DFT results

Calculations on the reaction O-[C5H13O2Si]* + Hf(NEtMe)4 → O-Hf(NEtMe)3* + [C5H13O2Si]NEtMe* (Hf(NEtMe)4 = tetrakis(ethylmethylamido)hafnium) at a full inhibitor layer of trimethoxy(propyl)silane (bound by Si(nPr)(OMe)3 + H* → SiC5H13O2* + CH4O; 2.5 per nm²), less one molecule per cell, on amorphous HfO2 with 6.7 OH per nm² (1.19 nm² cell, gas at 10 Pa) with transition-state theory on r²SCAN+rVV10 (remark: not checked against measurements; a by-product's leaving isn't counted; an unconfirmed saddle; crowded by its periodic images; one patch of a glass that a learned potential made; other bonds change too; the product can fall back, so it assumes a further step that takes 1 s; with estimated vibrations) yield a base-10 logarithm of the per-site net rate in s⁻¹ at 150 °C, assuming no competing reactions of -19.4, a base-10 logarithm of the per-site net rate in s⁻¹ at 250 °C, assuming no competing reactions of -19.6 and a base-10 logarithm of the per-site net rate in s⁻¹ at 350 °C, assuming no competing reactions of -19.7.
Calculations on the reaction FC6H4NH2 → C6H5FN* + H* (by C-H scission) on Ru (0001), bare (lateral cell area 1.01 nm², under 10 Pa of gas) with transition-state theory on optB88-vdW//r²SCAN+rVV10 (remark: r2SCAN+rVV10 missed its lab check on sticking probabilities; assumes that the H is carried off) yield a base-10 logarithm of the per-site net rate in s⁻¹ at 150 °C, assuming no competing reactions of 3.5, a base-10 logarithm of the per-site net rate in s⁻¹ at 250 °C, assuming no competing reactions of 4.3, a base-10 logarithm of the per-site net rate in s⁻¹ at 350 °C, assuming no competing reactions of 4.3 and a base-10 logarithm of the per-site net rate in s⁻¹ at 450 °C, assuming no competing reactions of 4.3.
With transition-state theory on HSE06-D3(BJ)//r²SCAN+rVV10, we obtain for the reaction C4H12NOSi* + H2O → C4H13NOSi + OH* at a full inhibitor layer of bis(dimethylamino)dimethylsilane (bound by SiMe2(NMe2)2 + H* → SiC4H12N* + C2H7N; 1.8 per nm²) on amorphous Al<sub>2</sub>O<sub>3</sub> with 7.2 OH per 100 Å² of surface (lateral cell area 1.11 nm², under 10 Pa of gas) (remark: r2SCAN+rVV10 missed its lab check on layers' densities and losses; one patch of a glass that a learned potential made; the slab has a lower form) a base-10 logarithm of the per-site net rate in s⁻¹ at 150 °C, assuming no competing reactions of -5.5, a base-10 logarithm of the per-site net rate in s⁻¹ at 250 °C, assuming no competing reactions of -4.1, a base-10 logarithm of the per-site net rate in s⁻¹ at 350 °C, assuming no competing reactions of -3.3 and a base-10 logarithm of the per-site net rate in s⁻¹ at 450 °C, assuming no competing reactions of -2.8.
With transition-state theory on r²SCAN+rVV10, we obtain for the reaction Ru(tmm)(CO)3 → C7H5O3Ru* + H* (by C-H scission; Ru(tmm)(CO)3 = tricarbonyl(trimethylenemethane)ruthenium) at a full inhibitor layer of acetic acid (bound by AcOH → C2H3O2* + ½ H2; 7.4 per nm²), less one molecule per cell, on bare W(110) (1.48 nm² cell, gas at 10 Pa) (remark: not checked against measurements; a lower path may exist; assumes that the H is carried off; with estimated vibrations) a base-10 logarithm of the per-site net rate in s⁻¹ at 150 °C, assuming no competing reactions of -32.6, a base-10 logarithm of the per-site net rate in s⁻¹ at 250 °C, assuming no competing reactions of -27.0 and a base-10 logarithm of the per-site net rate in s⁻¹ at 350 °C, assuming no competing reactions of -23.2.
Calculations on the reaction O-[C3H9Si]* + Ir(acac)3 → O-Ir(acac)2* + [C3H9Si]acac (Ir(acac)3 = tris(acetylacetonato)iridium) at a full inhibitor layer of (dimethylamino)trimethylsilane (bound by SiMe3(NMe2) + H* → SiC3H9* + C2H7N; 0.7 per nm²) on model SiOCH: methylated a-SiO<sub>2</sub>, 2.8 Si-CH<sub>3</sub> nm⁻², 1.4 OH nm⁻² (lateral cell area 1.45 nm², under 10 Pa of gas) with transition-state theory on rev-vdW-DF2//r²SCAN+rVV10 (remark: not checked against measurements; crowded by its periodic images; from a constrained structure, not a true saddle; one patch of a glass that a learned potential made; the final products' energy is unknown; the slab may have a lower form; with estimated vibrations) yield a base-10 logarithm of the per-site net rate in s⁻¹ at 150 °C, assuming no competing reactions of -45.7, a base-10 logarithm of the per-site net rate in s⁻¹ at 250 °C, assuming no competing reactions of -37.9 and a base-10 logarithm of the per-site net rate in s⁻¹ at 350 °C, assuming no competing reactions of -32.5.
Calculations on the reaction EtOH → OEt* + H* (by O-H scission, opening one of the surface's Si-N bonds; EtOH = ethanol) on β-Si3N4(0001) with 6.0 OH and 6.0 NH per nm² (1.50 nm² cell, gas at 10 Pa) with transition-state theory on optB88-vdW//r²SCAN+rVV10 (remark: r2SCAN+rVV10 missed its lab check on sticking probabilities; the product can fall back, so it assumes a further step that takes 1 s; the slab has a lower form; with estimated vibrations) yield a base-10 logarithm of the per-site net rate in s⁻¹ at 150 °C, assuming no competing reactions of -17.4, a base-10 logarithm of the per-site net rate in s⁻¹ at 250 °C, assuming no competing reactions of -16.4, a base-10 logarithm of the per-site net rate in s⁻¹ at 350 °C, assuming no competing reactions of -15.9 and a base-10 logarithm of the per-site net rate in s⁻¹ at 450 °C, assuming no competing reactions of -15.5.
Calculations on the reaction Mo(NtBu)2(NMe2)2 → Mo(NtBu)(NMe2)2* + NtBu* (Mo(NtBu)2(NMe2)2 = bis(tert-butylimido)bis(dimethylamido)molybdenum) at a full inhibitor layer of acetic acid (bound by AcOH → C2H3O* + O* + ½ H2; 3.9 per nm²), less one molecule per cell, on Mo (110), bare (lateral cell area 1.54 nm², under 10 Pa of gas) with transition-state theory on optB88-vdW//r²SCAN+rVV10 (remark: not checked against measurements; from a constrained structure, not a true saddle; the inhibitors move aside, over an unknown barrier; with estimated vibrations) yield a base-10 logarithm of the per-site net rate in s⁻¹ at 150 °C, assuming no competing reactions of -11.6, a base-10 logarithm of the per-site net rate in s⁻¹ at 250 °C, assuming no competing reactions of -10.2 and a base-10 logarithm of the per-site net rate in s⁻¹ at 350 °C, assuming no competing reactions of -9.6.
Calculations on the reaction MoO2Cl2 → MoO2Cl* + Cl* at a full inhibitor layer of ethanol (bound by EtOH → C2H5O* + H*; 5.1 per nm²) on clean C54-TiSi<sub>2</sub>(001) (lateral cell area 1.57 nm², under 10 Pa of gas) with transition-state theory on r²SCAN+rVV10 (remark: not checked against measurements; from a constrained structure, not a true saddle; the product can fall back, so it assumes a further step that takes 1 s; the slab has a lower form; the top may be a constrained point on the way into the layer; with estimated vibrations) yield a base-10 logarithm of the per-site net rate in s⁻¹ at 250 °C, assuming no competing reactions of 0.5, a base-10 logarithm of the per-site net rate in s⁻¹ at 400 °C, assuming no competing reactions of -2.1 and a base-10 logarithm of the per-site net rate in s⁻¹ at 550 °C, assuming no competing reactions of -4.3.
With transition-state theory on r²SCAN+rVV10, we obtain for the reaction RuO4 → RuO3* + O* at a full inhibitor layer of trichloro(propyl)silane (bound by Si(nPr)Cl3 → SiC3H7Cl2* + Cl*; 2.0 per nm²) on bare Cu(111) (1.48 nm² cell, gas at 10 Pa) (remark: not checked against measurements; from a constrained structure, not a true saddle; the inhibitors move aside, over an unknown barrier; the rate leaves out the wait in a deeper state, so may be far too fast; the top may be a constrained point on the way into the layer; with estimated vibrations) a base-10 logarithm of the per-site net rate in s⁻¹ at 150 °C, assuming no competing reactions of 4.0, a base-10 logarithm of the per-site net rate in s⁻¹ at 250 °C, assuming no competing reactions of 3.5 and a base-10 logarithm of the per-site net rate in s⁻¹ at 350 °C, assuming no competing reactions of 3.1.
Calculations on the reaction O-H* + Ru(EtCp)(NC4H4) → O-Ru(EtCp)* + pyrrole (Ru(EtCp)(NC4H4) = (ethylcyclopentadienyl)(pyrrolyl)ruthenium) on Cu<sub>2</sub>O(100) slab with 5.6 bridge-bonded OH per nm² (native Cu oxide model) (lateral cell area 1.43 nm², under 10 Pa of gas) with transition-state theory on HSE06-D3(BJ)//r²SCAN+rVV10 (remark: r2SCAN+rVV10 missed its lab check on sticking probabilities; a higher saddle may lie on the way) yield a base-10 logarithm of the per-site net rate in s⁻¹ at 150 °C, assuming no competing reactions of -6.4, a base-10 logarithm of the per-site net rate in s⁻¹ at 250 °C, assuming no competing reactions of -5.1, a base-10 logarithm of the per-site net rate in s⁻¹ at 350 °C, assuming no competing reactions of -4.5 and a base-10 logarithm of the per-site net rate in s⁻¹ at 450 °C, assuming no competing reactions of -4.0.
Calculations on the reaction O-H* + Hf(OtBu)4 → O-Hf(OtBu)3* + tBuOH (Hf(OtBu)4 = tetrakis(tert-butoxo)hafnium) on amorphous Ta<sub>2</sub>O<sub>5</sub> with 4.7 OH per 100 Å² of surface (lateral cell area 1.27 nm², under 10 Pa of gas) with transition-state theory on optB88-vdW//r²SCAN+rVV10 (remark: r2SCAN+rVV10 missed its lab check on sticking probabilities; a higher saddle may lie on the way; a lower path may exist; crowded by its periodic images; one patch of a glass that a learned potential made; the slab has a lower form) yield a base-10 logarithm of the per-site net rate in s⁻¹ at 150 °C, assuming no competing reactions of 4.1, a base-10 logarithm of the per-site net rate in s⁻¹ at 250 °C, assuming no competing reactions of 4.0, a base-10 logarithm of the per-site net rate in s⁻¹ at 350 °C, assuming no competing reactions of 4.0 and a base-10 logarithm of the per-site net rate in s⁻¹ at 450 °C, assuming no competing reactions of 4.0.